Q: What does PBEsol give for ScCu2AlO4 (P-3m1) (remark: doubtful)?
A: The orientationally averaged effective hole mass (harmonic average) is 1.553 m_0.

Q: What does r2SCAN give for CdZnSn2O6 (R3) (on the lattice of CdZnGe2O6)?
A: The orientationally averaged effective hole mass (harmonic average) is 1.692 m_0.

Task: estimate the PBE result for α-Si3N4 (P31c) (remark: doubtful).
Answer: orientationally averaged effective hole mass (harmonic average) 1.422 m_0

Task: estimate the r2SCAN result for cubic Sc2O3 (Ia-3) (remark: doubtful).
Answer: orientationally averaged effective hole mass (harmonic average) 1.711 m_0